{"formula": "SnTa₂O₆(110)", "sg": "C2/m, #12", "case": "10.6 Å film", "xc": "HSE", "VBM depth below vacuum [eV]": 7.84}
{"formula": "CuAu₃(112̄0)", "sg": "R3̄m, #166", "case": "8.5 Å film", "xc": "HSEsol", "remark": "doubtful: it includes the strain energy of another functional's geometry", "surface energy σ [J m-2]": 1.31}